Computed values

stannite HgCu₂GeTe₄ [I4̄2m]
functional: HISS
theoretical energy gap: 0.76 eV

TiB₃ [C2/m]
functional: HSE03+SOC
theoretical energy gap: 0.00 eV

Sn₂Hf₂Te₅S₃ [P1]
functional: r²SCAN+D3(BJ)
remark: doubtful: the gap is so narrow that the bands may be crossed or inverted
theoretical energy gap: 0.06 eV

TaBiO₄ [I4₁/a]
functional: r²SCAN+D3(BJ)-ATM
theoretical energy gap: 3.77 eV
experiment: TaBiO4 (phase not stated): band gap = 2.7 eV

GaZn₂Pd₄Mg [P4/mmm]
functional: optPBE-vdW
theoretical energy gap: 0.00 eV

MgLiBN₂ [I4̄m2]
functional: DFT (LDA)
theoretical energy gap: 2.48 eV

Ti2Ag [I4/mmm], -2% uniaxial strain along [100]
functional: DFT-HSE06
theoretical energy gap: 0.00 eV

RhTiAs [F4̄3m]
functional: DFT-HSE06
theoretical energy gap: 1.66 eV

Pd4Ag [C2/m]
functional: DFT-HSE06
theoretical energy gap: 0.00 eV

AgMgCsS₂ [Cmme]
functional: HSEsol
theoretical energy gap: 3.27 eV

PbLi₂GeSe₂S₂ [Fmm2]
functional: DFT (LDA)
theoretical energy gap: 1.65 eV

Pb₆SSe₅ [C2/m], biaxial ε_∥ = +0.5%, (100) plane
functional: HISS
theoretical energy gap: 0.85 eV

Al₂ScGaN₄ [Cm]
functional: DD-PBE0
theoretical energy gap: 3.18 eV

NiCu [I41/amd]
functional: DFT-PBEsol
theoretical energy gap: 0.00 eV

Al₂Ga₃N₄P [R3m], biaxial ε_∥ = -0.5%, (101̄0) plane
functional: DFT-HSE06
theoretical energy gap: 0.00 eV

AlBN₂ [Cm], biaxial ε_∥ = +0.75%, (001) plane
functional: rev-vdW-DF2
theoretical energy gap: 2.97 eV